Simulation summary

r2SCAN on r2SCAN+rVV10 geometries run on bare TiN(100), surface Ti atom (bonded to 5 N, and to F of the adsorbate; 0.1 Å below the adsorbate-free surface's top heavy atom; one of 2 alike) beside intact adsorbed CF2, coverage 0.86 per nm² finished: ground-state q_Bader(Ti) = 1.84 e, Bader charge on Ti in the core-hole state, including the charge of the hole = 1.46 e
DFT-r2SCAN run on niobium diboride (NbB2) (space group P6/mmm), interstitial Ti (Ti(i)) diffusion finished: Bader charge of Ti in the lowest-energy configuration = 0.96 e, μ(Ti) in the lowest-energy state = 0 μ_B, ΔV_rel (ground state) = 24.2 Å3, shortest Ti–B interatomic distance in the most stable configuration = 2.00 Å